Calculated properties

Compound & Case & Method & Remark & Bond strength (BDE, 0 K) [eV] \\
\hline
gas-phase dissociation Hf(NMe2)3(OSiH3) → Hf(NMe2)3 + SiH3O & - & ωB97M-V//ωB97X-D3(BJ) & not checked against measurements & 6.21 \\
the gas-phase dissociation V(NtBu)Br3 → VBr3 + NtBu & - & PBE0-D3(BJ)//ωB97X-D3(BJ) & not checked against measurements; the double hybrid and the other functionals disagree & 3.68 \\
gas-phase dissociation AlBr$_3$(py) → AlBr$_2$(py) + Br & py: pyridine & CCSD(T)//ωB97X-D3(BJ) & not checked against measurements & 4.58 \\
gas-phase dissociation MnCp(CO)2(NCMe) → Mn(CO)2(NCMe) + Cp & NCMe: acetonitrile & B2GP-PLYP-D3(BJ)//ωB97X-D3(BJ) & not checked against measurements; the double hybrid and the other functionals disagree & 5.60 \\
gas-phase dissociation YCp2(SH) → YCp(SH) + Cp & - & PBE0-D3(BJ)//ωB97X-D3(BJ) & not checked against measurements & 4.54 \\
the gas-phase dissociation InCl3(OMe2) → InCl2(OMe2) + Cl & - & CCSD(T)//ωB97X-D3(BJ) & not checked against measurements & 3.99 \\
gas-phase dissociation MnCp(CO)(PF3) → MnCp(CO) + PF3 & - & PBE0-D3(BJ)//ωB97X-D3(BJ) & not checked against measurements; a ground state's spin is unsure & 0.87 \\
gas-phase dissociation Rh(iPr-amd)(C2H4) → Rh(iPr-amd) + C2H4 & iPr-amd: N,N'-diisopropylacetamidinato & r2SCAN-D4//ωB97X-D3(BJ) & not checked against measurements; a ground state's spin is unsure & 2.17 \\
the gas-phase dissociation MnCp(CO)(CNMe) → MnCp(CNMe) + CO & CNMe: methyl isocyanide & PBE0-D3(BJ)//ωB97X-D3(BJ) & not checked against measurements; a ground state's spin is unsure & 0.90 \\
gas-phase dissociation MnCp(CO)(OH2) → MnCp(OH2) + CO & - & PBE0-D3(BJ)//ωB97X-D3(BJ) & not checked against measurements; a ground state's spin is unsure & 1.17 \\
gas-phase dissociation PdCpH → PdH + Cp & - & PBE0-D3(BJ)//ωB97X-D3(BJ) & not checked against measurements & 1.94 \\
gas-phase dissociation PtCl2(cod) → PtCl2 + cod & cod: 1,5-cyclooctadiene & PBE0-D3(BJ)//ωB97X-D3(BJ) & not checked against measurements & 3.43 \\
gas-phase dissociation BMe3(PMe3) → BMe3 + PMe3 & - & r2SCAN-D4//ωB97X-D3(BJ) & not checked against measurements & 0.75 \\
cleavage of the WF$_4$(SH)–F bond in gas-phase WF$_5$(SH) & - & CCSD(T)//ωB97X-D3(BJ) & not checked against measurements; some of this molecule's thresholds have a large triples correction & 4.15 \\
gas-phase dissociation CrO2H(NMe2) → CrO2H + NMe2 & - & r2SCAN-D4//ωB97X-D3(BJ) & not checked against measurements; the double hybrid and the other functionals disagree & 3.45 \\
the gas-phase dissociation Co(CO)2(NO)(thf) → Co(CO)2(NO) + THF & thf: tetrahydrofuran & r2SCAN-D4//ωB97X-D3(BJ) & not checked against measurements & 0.86 \\
the gas-phase dissociation WOCl4(thf) → WOCl3(thf) + Cl & thf: tetrahydrofuran & r2SCAN-D4//ωB97X-D3(BJ) & not checked against measurements & 2.82 \\
gas-phase dissociation SbH2(OtBu) → SbH2 + OtBu & - & CCSD(T)//ωB97X-D3(BJ) & not checked against measurements & 2.82 \\
gas-phase dissociation GaMe2(hmds) → GaMe2 + hmds & hmds: bis(trimethylsilyl)amido & PBE0-D3(BJ)//ωB97X-D3(BJ) & not checked against measurements & 4.00 \\
gas-phase dissociation Ni(CO)(PMe3) → Ni(PMe3) + CO & - & CCSD(T)//ωB97X-D3(BJ) & not checked against measurements; some of this molecule's thresholds have a large triples correction; a ground state's spin is unsure & 2.27 \\
gas-phase dissociation Zr(SiMe3)(OMe)3 → Zr(SiMe3)(OMe)2 + OCH3 & - & r2SCAN-D4//ωB97X-D3(BJ) & not checked against measurements & 4.99 \\
gas-phase dissociation SiBr(NMe2)2 → SiBr(NMe2) + NMe2 & - & CCSD(T)//ωB97X-D3(BJ) & not checked against measurements & 1.97 \\
gas-phase dissociation Pd(MeCp)(allyl) → Pd(allyl) + MeCp & - & PBE0-D3(BJ)//ωB97X-D3(BJ) & not checked against measurements & 3.04 \\
gas-phase dissociation LaCp2(SH) → LaCp(SH) + Cp & - & B2GP-PLYP-D3(BJ)//ωB97X-D3(BJ) & not checked against measurements & 4.65 \\
gas-phase dissociation Pt(MeCp)HMe2 → Pt(MeCp)Me2 + H & - & ωB97M-V//ωB97X-D3(BJ) & not checked against measurements & 2.85 \\
gas-phase dissociation BMe3(NHMe2) → BMe3 + HNMe2 & - & B2GP-PLYP-D3(BJ)//ωB97X-D3(BJ) & not checked against measurements & 0.72 \\
gas-phase dissociation WCl5(NMe3) → WCl4(NMe3) + Cl & - & ωB97M-V//ωB97X-D3(BJ) & not checked against measurements & 2.37 \\
gas-phase dissociation Mg(SiMe3)Cl → Mg(SiMe3) + Cl & - & PBE0-D3(BJ)//ωB97X-D3(BJ) & not checked against measurements & 4.75 \\
gas-phase dissociation TeMe(OSiMe3) → TeMe + OSiMe3 & - & CCSD(T)//ωB97X-D3(BJ) & not checked against measurements & 2.87 \\
gas-phase dissociation Ge(hmds)(OH) → Ge(hmds) + OH & hmds: bis(trimethylsilyl)amido & B2GP-PLYP-D3(BJ)//ωB97X-D3(BJ) & not checked against measurements & 4.37 \\
gas-phase dissociation Y(NMe2)2(OH) → Y(NMe2)2 + OH & - & B2GP-PLYP-D3(BJ)//ωB97X-D3(BJ) & not checked against measurements & 5.36 \\
gas-phase dissociation Ti(NHtBu)(OMe)3 → Ti(OMe)3 + NHtBu & - & PBE0-D3(BJ)//ωB97X-D3(BJ) & not checked against measurements & 3.16 \\